[DFT-PBEsol] L10 NiCu, (001) biaxial strain, ε = -0.8%: strain normal to the (001) plane = 1.090 %
[DFT-r2SCAN] tetragonal Cs2SnBrClI4 (#107), (001) biaxial strain, ε = -1.5%: strain normal to the (001) plane = 1.422 %
[DFT-PBEsol] tetragonal chromium(III) tantalate (#109), (001) biaxial strain, ε = +3%: strain normal to the (001) plane = -2.038 %
[DFT-PBE] tetragonal TiWCo6 (#123), (001) biaxial strain, ε = +1.5%: strain normal to the (001) plane = -1.404 %
[DFT-PBEsol] tetragonal ordered Ba0.5Sr0.5HfO3 (#123), (001) biaxial strain, ε = +1.5%: strain normal to the (001) plane = -0.634 %
[DFT-PBEsol] tetragonal niobium monophosphide (#109), (001) biaxial strain, ε = +2.25%: strain normal to the (001) plane = -1.955 %
[DFT-PBEsol] LiCaSb (P4/nmm), +1% biaxial strain in the (001) plane: strain normal to the (001) plane = -1.018 %
[DFT-PBEsol] tetragonal Ti2Ru4IrAl3 (#99), (001) biaxial strain, ε = -0.8%: strain normal to the (001) plane = 0.612 %
[DFT-PBE] tetragonal Cr3P (#82), (001) biaxial strain, ε = +0.5% (remark: doubtful): strain normal to the (001) plane = -0.408 %
[DFT-PBEsol] tetragonal ordered TiTa0.5Nb0.5Ru2 (#123), (001) biaxial strain, ε = +0.8%: strain normal to the (001) plane = -0.949 %
[DFT-PBEsol] tetragonal monostrontium ruthenate (#140), (001) biaxial strain, ε = +0.8%: strain normal to the (001) plane = -0.642 %
[DFT-PBE] tetragonal V6PtPd (#123), (001) biaxial strain, ε = +1%: strain normal to the (001) plane = -1.425 %